1. α-cristobalite SiO₂(101) slab bearing 4.9 single silanols (≡Si-OH) per square nanometer of surface, band of the Si-O stretch of OH bonded to Si (mixed with the bend of OH bonded to Si; motion of the slab's own bonds; the lower in wavenumber of 2 such; one mode per cell) at the reacting site before the step O-Hf(C5H5)2Cl* + H2O → O-Hf(C5H5)2(OH)* + HCl (earlier: HfCp2Cl2 binds at O-H and loses Cl as HCl), computational cell 1.6 nm² in area: PBEsol (remark: not checked against measurements) IR band intensity per simulation cell (electric field along the surface normal) 24 km/mol
2. OH/H-terminated Ge(100)-(2×1) (one of each per dimer, all OH on the same side of the dimer row), band of the symmetric N-C stretch of CH3 bonded to N (3 modes per cell) at the reacting site after the step O-H* + Hf(NMe2)4 → O-Hf(NMe2)3* + HNMe2, computational cell 1.3 nm² in area: PBEsol (remark: not checked against measurements; another conformer than in r2SCAN+rVV10; the product may have lower forms) IR band intensity per simulation cell (electric field along the surface normal) 7.8 km/mol